r2SCAN+rVV10 gives the reaction O-MoCl3(OH)* + H2O → O-MoCl2(OH)2* + HCl (co-reactant's ligand exchange; following O-H* + MoCl5 → O-MoCl4* + HCl and then O-MoCl4* + H2O → O-MoCl3(OH)* + HCl; the grafted Mo is bonded to one O of the surface) on low-cristobalite SiO2(101) with 4.9 single silanol groups per square nanometre (surface cell area 1.63 nm²) a ν_i(TS), lower bound of 62 cm^-1.